Zn4SSe2Te (P3m1), (11-20) surface, 6.1 Å film by r²SCAN+rVV10 => computed bandgap energy 2.52 eV
Pb3GeSn2 (Imm2, No. 44) by PBEsol+D3(BJ) => computed bandgap energy 0.00 eV